DFT results

rev-vdW-DF2 predicts that Al(CH3) adsorbed on the Ru(0001) surface has a q_ads (Bader) of 1.06 e, a work function change upon adsorption at one adsorbate per 1.02 nm² of -0.29 eV and a highest harmonic vibrational frequency of the adsorbate of 3021 cm-1.